Calculated properties

Calculations on Al substituting for Cu at the coincidence interface of Al-terminated θ-CuAl2(001) with Ti(0001) (one antisite defect in every 1.08 nm², 3:15 surface cells coincident, 15° twist, Ti lattice strained by 0.1% and -3.6%) with RPBE (remark: the same calculation in r2SCAN missed its lab check; an idealized interface, with no sites tried inside the Ti; the partner has distorted; the interface was relaxed in a higher electronic state; the conductor would break within itself first) yield a Rice–Wang ΔW_sep per antisite atom, antisite on the Ti fracture surface (negative = embrittling) of 0.67 eV. With rev-vdW-DF2, we obtain for Si substituting for Mo at the coincidence interface of tetragonal MoSi2(110) with two sheets of graphene (a single antisite per 0.71 nm², commensurate at 4:13 surface unit cells, relative rotation 13.9°, graphene under 2.1% and 1.8% strain) (remark: the same calculation in r2SCAN missed its lab check; an idealized interface, with no sites tried inside the graphene) a change in work of separation per antisite atom from the Rice–Wang model, antisite on the MoSi2 fracture surface, negative for embrittlement of -0.12 eV. With RPBE, we obtain for Si substituting for Co at the Σ11 (113)[1-10] symmetric tilt grain boundary in fluorite CoSi2 (one antisite atom per 0.94 nm²) (remark: not checked against measurements; the fracture surfaces are metastable) a Rice-Wang strengthening energy per antisite atom (positive = strengthening, negative = embrittling), antisite atom remaining in its as-cleaved surface site of -1.03 eV. With DFT (PBEsol), we obtain for Si substituting for Ti at the (101) twin boundary in C54 TiSi2 (one antisite atom per 0.80 nm², with a the shortest axis and c the longest) (remark: not checked against measurements) an antisite-induced change in the ideal work of separation, per antisite atom, in the Rice-Wang model (negative if cohesion is weakened), antisite atom at the lowest-energy site on either fracture surface of -2.37 eV. With RPBE, we obtain for Al occupying a Ru site at the coincidence-site-lattice Σ7 (321)[-111] symmetric tilt boundary in CsCl-type RuAl (1.00 nm² per antisite atom) (remark: not checked against measurements) an antisite-induced change in the ideal work of separation, per antisite atom, in the Rice-Wang model (negative if cohesion is weakened), antisite atom at the lowest-energy site on either fracture surface of -1.06 eV. Calculations on Al substituting for Sc at the coincidence interface of Al3Sc(111) with two sheets of graphene (one antisite atom per 0.87 nm², matched at 3:16 surface cells, rotated by 30°, graphene strained by 1.8% and 1.8%) with r²SCAN+rVV10 (remark: the same calculation in r2SCAN missed its lab check; an idealized interface, with no sites tried inside the graphene) yield a change in work of separation per antisite atom from the Rice–Wang model, antisite on the Al3Sc fracture surface, negative for embrittlement of 0.02 eV and a work-of-separation change per unit area with the antisite atom on the Al3Sc fracture surface of 0.00 J m-2. With DFT (r2SCAN), we obtain for Co substituting for Si at the coincidence interface of B20 CoSi(001) with Ru(0001) (one antisite defect in every 0.96 nm², 5:15 surface cells coincident, 11.6° twist, Ru lattice strained by 2.5% and -1.4%) (remark: this method missed its lab check; an idealized interface, with no sites tried inside the Ru; the host has moments that may be an artifact; the interface was relaxed in a higher electronic state; the conductor would break within itself first) a Rice–Wang ΔW_sep per antisite atom, antisite on the Ru fracture surface (negative = embrittling) of 1.93 eV and a change in the work of separation per area (antisite atom on the Ru fracture surface) of 0.32 J/m². Calculations on Ru substituting for Al at the coincidence interface of RuAl(110) with Ti(0001) (one antisite atom per 1.26 nm², matched at 10:18 surface cells, rotated by 5.3°, Ti strained by -2.2% and -4.2%) with RPBE (remark: the same calculation in r2SCAN missed its lab check; an idealized interface, with no sites tried inside the Ti; a lower structure may exist; a lower, rearranged form isn't counted; the conductor would break within itself first) yield a Rice–Wang ΔW_sep per antisite atom, antisite on the Ti fracture surface (negative = embrittling) of 1.28 eV.